## (10-13)-oriented Ni2HfSb surface (P63/mmc), spin-restricted
r2SCAN results
E_vac − E_F: 4.3 eV

## Pd2Bi (I4/mmm)
r2SCAN results
ρ: 12.56 g/cc
formation energy ΔE_cp relative to the most competing phases: 31 meV atom⁻¹
cohesive energy per atom: 3.73 eV per atom
electronic DOS g(E_F): 0.39 per eV per atom

## Hf5NiSn3 (P63/mcm)
PBEsol results
computed band gap E_g: 0.0 eV

## (001)-oriented LTO La2NiO4 surface
band alignment (HSE06, as a correction to r²SCAN+U) results
remark: about 2.0 eV less on a face of like energy
hole barrier height Φ_h from GaAs (HSE06): 0.29 eV
HSE06 barrier min(Φ_e, Φ_h) for injection from GaAs at the most stable surface: 0.29 eV

## Y5Re2O12 (C2/m)
r2SCAN results
remark: the magnetic order is undecided
magnetic moment per atom: 0.0 μB per atom

## rhombohedral AlF3
r2SCAN results
shear modulus μ: 69 GPa
tensile modulus: 139 GPa

## beta-tin Ge (I41/amd), (100) surface
r²SCAN+rVV10 results
surface energy γ: 0.8 J m⁻²
observed: Ge (Fd-3m): surface energy 1.06 J/m² ({111} implied)

## rock-salt CaO (Fm-3m)
r2SCAN results
ρ: 3.38 g/cc
cohesive energy per atom: 5.68 eV per atom
observed: density 3.34 g/cm³ (cubic, 298 K), cohesive energy 257 kcal/mol

## (001)-oriented beta-NbPd3 surface
r2SCAN results
E_vac − E_F: 4.8 eV

## Mg4Cu (C2/m)
r2SCAN results
formation energy from the elements: 0.0 eV per atom

## Ti3NiZn2 (P4/mmm)
r²SCAN+rVV10 results
⟨γ⟩_Wulff: 2.124 J m⁻²
fraction of the Wulff shape covered by the predominant {hkl} family: 42 %
equilibrium morphology flatness: 1.06
crystal elongation from the Wulff construction: 1
particle sphericity from the Wulff construction: 0.96
ΔE_f (5 nm particle): -0.026 eV per atom

## NbCoRu (I4mm), (213) surface
r2SCAN results
surface energy γ: 2.6 J m⁻²